Computed values

formula, system, method, remark, result
a-Si₃N₄ surface bearing 4.3 NH₂ groups and 4.3 NH groups per nm², "bis(1-dimethylamino-2-propoxo)nickel adsorbed, cell footprint 2.33 nm², gas pressure set to 10 Pa", transition-state theory on r²SCAN+rVV10, "not checked against measurements; a lower, reacted state exists; one patch of a glass that a learned potential made; the slab has a lower form", "log10 θeq of the intact molecule at 250 °C, neglecting reactions -4.1"
bare Cu(111), "dimethylbis(methylcyclopentadienyl)hafnium adsorbed on a full inhibitor layer of butanethiol (bound by BuSH → C4H9S* + ½ H2; 6.1 per nm²), less one molecule per cell,, 1.48 nm² cell", transition-state theory on optB88-vdW//r²SCAN+rVV10, not checked against measurements; with estimated vibrations, log10 k_des (k_des in s⁻¹) for desorption of the intact molecule at 150 °C 8.8; log10 k_des (k_des in s⁻¹) for desorption of the intact molecule at 250 °C 10.6; log10 k_des (k_des in s⁻¹) for desorption of the intact molecule at 350 °C 11.9